Simulation summary

Formula	Symmetry	Method	Shear modulus (VRH average) [GPa]	Young's modulus E in the Hill approximation [GPa]	Elastic stiffness c11 [GPa]	Elastic stiffness c12 [GPa]	Elastic stiffness c13 [GPa]	Elastic stiffness c33 [GPa]
tetragonal RhGa$_2$	P4/mmm, tetragonal	MACE-MPA-0 (machine-learned potential)	49.21	130.0	224.6	46.84	69.93	277.8